* zinc blende aluminum phosphide, B-for-P substitution, uncharged, 2 unpaired e⁻: HSE06 (remark: rough, as its electronic state depends on the k-points; rough, as an atom is too loosely held to be harmonic) on-site force constant of B along the softest direction 3.3 eV/Å², on-site IFC of B (intermediate axis) 4.3 eV/Å², B self-force constant along the stiffest principal axis 11.4 eV/Å²
* ZnTe in F-43m, B on Zn's site, charge +1: r²SCAN isotropic on-site force constant of B 7.7 eV/Å²